Calculated properties

## Zn (0001) [P63/mmc]/InN (0001)A [P63mc]
r2SCAN+rVV10 results
remark: this method failed a lab check: work of separation
work of separation: 1.98 J/m²

## AlSb (100) [F-43m]/CaB2O4 (101) [Pbcn] interface
r2SCAN+rVV10 with HSE06 band edges results
valence offset (film less substrate): 3.32 eV
conduction offset (film less substrate): -2.34 eV